Simulation summary

Formula  Space group  System  Method  Remark  Result  observed
monoclinic Li3WO4(OH)  #9  (100) facet  r2SCAN  -  surface formation energy 0.71 J m⁻²  -
tetragonal Cu10In4Ga5AlS20  #82  carriers: electrons  HSE06 with spin-orbit coupling where it matters, at 300 K  -  conduction-band DOS effective mass from HSE06 0.19 m_e  -
PtAgC  P-3  -  r2SCAN  -  E_f 0.00 eV/atom  -
tetragonal Fe6Al9Ge  #99  -  r2SCAN  -  magnetization M 0.00 Bohr magnetons per atom  -
trigonal SnSbTe  #164  -  r2SCAN  -  modulus of rigidity 15 GPa; tensile modulus 36 GPa  -
trigonal dichromium nitride (Cr2N)  #162  -  r2SCAN  -  modulus of rigidity 133 GPa; tensile modulus 320 GPa  Young's modulus = 313.8 GPa (hexagonal)
NiSi9  P-3m1  -  r2SCAN  -  volume per atom 18.1 Å³/atom  -
MnFeHfN3  P3m1  -  r2SCAN  -  largest atom-resolved magnetic moment 3.36 μ_B; magnetization 0.00 T; ferromagnetic stabilization energy relative to the lowest competing magnetic order -390 meV per magnetic atom  -
rhombohedral terbium orthoferrite (TbFeO3)  #161  -  r2SCAN  4f moments left out  largest atom-resolved magnetic moment 3.76 μ_B; magnetization 0.00 T; ferromagnetic stabilization energy relative to the lowest competing magnetic order -291 meV per magnetic atom  TbFeO3 (Pnma): ordered moment = 8.6 μB (for Tb, 1.5 K, total of two non-collinear modes, neutron diffraction); TbFeO3 (orthoferrite, Pnma): saturation magnetisation = 0.0137 T (weak net moment of canted antiferromagnet)
hexagonal PtTi4N3  #194  -  r2SCAN  -  compression modulus 258 GPa  -
tetragonal platinum(II) sulfate (PtSO4)  #84  -  QSGW with the vertex  -  Eg (QSGW with vertex corrections) 5.84 eV; Eg^dir (QSGW + vertex) 6.07 eV  -
cubic CaCu3Ni2W2O12  #201  -  r2SCAN  -  crystallographic density Dx 7.32 g/cm3; signed distance to the hull of all other phases (positive above) 45 meV/atom; energy of cohesion 5.42 eV/atom  -
monoclinic Cd3InCr8AsSe3S12  #6  (010) facet  r2SCAN  -  surface formation energy 0.84 J m⁻²  -
orthorhombic La2Ge2VN5  #19  -  r2SCAN  -  crystallographic density Dx 5.71 g/cm3; signed distance to the hull of all other phases (positive above) 72 meV/atom; energy of cohesion 5.44 eV/atom  -
SrCa2In2N4  P21/m  -  r2SCAN  -  E_f -0.65 eV/atom  -
monoclinic Zr3Mo2Co2Si2  #11  -  r2SCAN  -  E_f -0.43 eV/atom  -
Nd2Tb4O8(O2)  C2/m  -  r2SCAN  -  crystallographic density Dx 7.99 g/cm3; signed distance to the hull of all other phases (positive above) 41 meV/atom  -
tetragonal Fe4NiRh  #123  double counting: fixed, bands: r2scan, kelvin: 600  r²SCAN+DMFT at 600 K with a fixed double counting, paramagnetic  -  paramagnetic DMFT band gap 0.0 eV; largest screened local moment along one axis from paramagnetic DMFT 2.29 μ_B; maximum instantaneous local moment along a single axis (DMFT) 2.63 μ_B  -
orthorhombic Co3Ni4Pt  #47  (111) facet  r2SCAN  -  surface formation energy 2.37 J m⁻²  -
orthorhombic Cr2Si  #47  -  the learned potential PET-OMATPES, at its own relaxed structure and not DFT's  -  volume after relaxation with a machine learning potential 11.37 Å³/atom; ML-potential energy of formation for structures optimised with the same potential -0.197 eV/atom; machine-learned force field energy above the hull of competing phases at MLFF-optimised geometries 137 meV/atom  -
WMo2N3  Cm  -  r2SCAN  -  crystallographic density Dx 10.56 g/cm3; signed distance to the hull of all other phases (positive above) 12 meV/atom; energy of cohesion 6.12 eV/atom; electronic density of states at the Fermi level N(EF) 0.18 per eV per atom  -
Sr2YMn2FeO9  P-3c1  -  r²SCAN+U  -  E_f -2.64 eV/atom  -
monoclinic ZrRu2O6  #14  -  r2SCAN  -  E_f -1.96 eV/atom  -
monoclinic NiWSiO6  #3  -  r²SCAN+U  -  crystallographic density Dx 5.87 g/cm3  -